Simulation summary

Al₆PAs₅ (space group C222) (ε_biax = +1.5% in the (001) plane) was studied in PET-MAD-S 1.6 (machine-learned potential), where its atomic volume equals 22.8 Å³/atom.
Within r2SCAN+rVV10, ordered InP₀.₂₅As₀.₅Sb₀.₂₅ (space group I-4) is found to have a computed band gap of 0.22 eV.
Within HSE06, BaMgAu2Ga2 (space group P-3m1) is found to have a computed band gap of 0.00 eV.
La₂ScAg₃ (space group P4/mmm) was studied in r2SCAN, where its D(E) averaged from about 0.2 eV below to about 0.2 eV above E_F equals 0.916 states/eV per atom, its direction-averaged Drude plasma frequency equals 4.512 eV, its ab-plane unscreened plasma frequency equals 4.896 eV, its c-axis Drude plasma frequency equals 3.623 eV, its orientationally averaged ρλ figure of merit equals 11.81 10⁻¹⁶ Ω m² and its in-plane ρ_0 × λ (⊥ c) equals 10.31 10⁻¹⁶ Ω m².